Simulation summary

GGA-PBE predicts that Sc6NiTe2 [P-62m] has a crystallographic density D_x of 4.94 g/cm3, an energy relative to competing phases of -18 meV/atom, a cohesive energy E_c of 4.50 eV atom⁻¹ and a density of states at the Fermi level of 1.46 per eV per atom.

r²SCAN gives AuAgCs2O2 [C2/m, #12] a crystallographic density D_x of 5.50 g/cm3 and a cohesive energy E_c of 3.11 eV atom⁻¹.

r2SCAN+U predicts that Ar2BiMoF6 [Fm-3m, #225] has a crystallographic density D_x of 4.97 g/cm3 and an energy relative to competing phases of 73 meV/atom.

rev-vdW-DF2 gives HgO [P42/ncm] a crystallographic density D_x of 9.65 g/cm3. When HgO (red, orthorhombic, Pnma) is measured, the density is 11.1 g/cm³ (298 K).

r²SCAN gives HgAg2Cl4 [P21/m, #11] a crystallographic density D_x of 5.31 g/cm3 and a cohesive energy E_c of 2.30 eV atom⁻¹.

GGA-PBE gives TmPt2Sn [Fm-3m] a crystallographic density D_x of 14.49 g/cm3 and a density of states at the Fermi level of 0.47 per eV per atom.

r²SCAN gives Ni3GeP2 [Cmc21] a crystallographic density D_x of 6.75 g/cm3, an energy relative to competing phases of 31 meV/atom, a cohesive energy E_c of 4.49 eV atom⁻¹ and a density of states at the Fermi level of 0.36 per eV per atom.

r²SCAN predicts that NbRhO4 [Imma, #74] has a crystallographic density D_x of 6.58 g/cm3 and a cohesive energy E_c of 5.92 eV atom⁻¹.

r2SCAN+U predicts that Y2Cr3O12 [P1] has a crystallographic density D_x of 2.82 g/cm3.

r²SCAN predicts that TaCuS3 [P21/m, #11] has a crystallographic density D_x of 5.51 g/cm3, an energy relative to competing phases of 22 meV/atom and a cohesive energy E_c of 5.04 eV atom⁻¹.

r²SCAN gives Mn2LaRaO5 [Pmc21, #26] a crystallographic density D_x of 7.19 g/cm3, an energy relative to competing phases of 79 meV/atom and a cohesive energy E_c of 5.57 eV atom⁻¹.

GGA-PBE predicts that FeS4 [P21/c, #14] has a crystallographic density D_x of 2.81 g/cm3, an energy relative to competing phases of 271 meV/atom and a cohesive energy E_c of 3.48 eV atom⁻¹.

GGA-PBE predicts that FeCrWO6 [Cmmm] has a crystallographic density D_x of 6.71 g/cm3, an energy relative to competing phases of 39 meV/atom and a cohesive energy E_c of 5.85 eV atom⁻¹.

r²SCAN predicts that V2LaCaO6 [Imm2, #44] has a crystallographic density D_x of 5.53 g/cm3, an energy relative to competing phases of 9 meV/atom, a cohesive energy E_c of 6.40 eV atom⁻¹ and a density of states at the Fermi level of 0.25 per eV per atom.

r²SCAN gives C49 titanium disilicide [Cmcm, #63] a crystallographic density D_x of 4.07 g/cm3, an energy relative to competing phases of -16 meV/atom, a cohesive energy E_c of 5.22 eV atom⁻¹ and a density of states at the Fermi level of 0.24 per eV per atom. As measured, it has a density of 3.85 g/cm³ (C49, X-ray).

r²SCAN gives RhLiK2F6 [Fm-3m, #225] a crystallographic density D_x of 3.89 g/cm3, an energy relative to competing phases of -39 meV/atom and a cohesive energy E_c of 4.08 eV atom⁻¹.

r2SCAN+U gives Mn3O5 [P-1] a crystallographic density D_x of 4.75 g/cm3.

r²SCAN gives Pb2Pd3S2 [Pmmn, #59] a crystallographic density D_x of 9.04 g/cm3, an energy relative to competing phases of -20 meV/atom, a cohesive energy E_c of 3.90 eV atom⁻¹ and a density of states at the Fermi level of 0.20 per eV per atom. In experiments on Pb2Pd3S2 (laflammeite, monoclinic), the density is 9.41 g/cm³ (natural mineral, calculated from X-ray cell).

r²SCAN predicts that Sr11Ba9O20 [P4/mmm, #123] has a crystallographic density D_x of 5.46 g/cm3, an energy relative to competing phases of 27 meV/atom and a cohesive energy E_c of 5.22 eV atom⁻¹.

GGA-PBE predicts that alpha-LiNH2 [I-4] has a crystallographic density D_x of 1.16 g/cm3, an energy relative to competing phases of -74 meV/atom and a cohesive energy E_c of 3.36 eV atom⁻¹. When it is measured, the density is 1.18 g/cm³ (298 K).

r²SCAN gives Co7Y12 [Im-3, #204] a crystallographic density D_x of 5.41 g/cm3, an energy relative to competing phases of 87 meV/atom, a cohesive energy E_c of 4.34 eV atom⁻¹ and a density of states at the Fermi level of 0.78 per eV per atom.

r²SCAN gives CrVTiB2 [P42/mnm, #136] a crystallographic density D_x of 5.75 g/cm3, an energy relative to competing phases of 39 meV/atom, a cohesive energy E_c of 5.73 eV atom⁻¹ and a density of states at the Fermi level of 0.31 per eV per atom.

r²SCAN predicts that caesium hexafluorohafnate [P-3m1, #164] has a crystallographic density D_x of 5.27 g/cm3, an energy relative to competing phases of -43 meV/atom and a cohesive energy E_c of 5.17 eV atom⁻¹.

r2SCAN+U predicts that MnFeF6 [P2/c] has a crystallographic density D_x of 3.71 g/cm3 and an energy relative to competing phases of 23 meV/atom.